DFT results

Formula  Symmetry  System  Theory  Energy of formation [eV]
rhombohedral BaMgS2O8  R-3  V_Mg⁰ center, 48-atom supercell, elemental reference states  DFT (r2SCAN)  11.35